First-principles data

DFT (PBEsol) run on TiGeO4 (space group Cmmm), (010) surface, 16.3 Å film finished: E_vac − E_CBM = 6.79 eV
HSE06@PBE run on GaSb, (110) surface slab, around 9 angstroms thick, outermost antimony swapped out for arsenic finished: E_vac − E_CBM = 4.02 eV
DFT (PBE) run on AgGaO2 (space group P3m1), (11-20) surface, 9.4 Å film finished: E_vac − E_CBM = 5.61 eV
DFT (PBE) run on AgKSiO3 (space group C2/c), (001) facet, film 7.5 angstroms in thickness finished: E_vac − E_CBM = 2.65 eV
HSE06+D3(BJ) run on zinc-blende HgSe (space group F-43m), (110) facet, film 6.6 angstroms in thickness finished: E_vac − E_CBM = 4.48 eV
PBE0 run on ordered Al0.5Ga0.5N (space group P-4m2), (100) facet, film 14.1 angstroms in thickness finished: E_vac − E_CBM = 2.64 eV
HSEsol run on BiNaAsBr (space group R3m), nanosheet, layer count 1 (remark: doubtful) finished: E_vac − E_CBM = 3.75 eV
DFT (PBE) run on SnGeO4 (space group Cmmm), (100) surface, 6.5 Å film finished: E_vac − E_CBM = 7.03 eV